InGaZnO₄ with an amorphous structure, Ga atom (bonded to 4 O; 3.85 Å from the defect) at interstitial H (charge -1; as a hydroxyl; nearest metals In at 2.6 Å, Zn at 2.6 Å, Ga at 2.7 Å, Ga at 2.8 Å and In at 3.0 Å) / HSE06 on r2SCAN geometries (remark: such values missed their lab check; a learned potential made the glass; metals trap two of the electrons, and in HSE06 such forms are almost never as stable as charge +1; includes a lasting rearrangement of the glass) / quadrupole coupling C_Q of ⁷¹Ga 18.2 MHz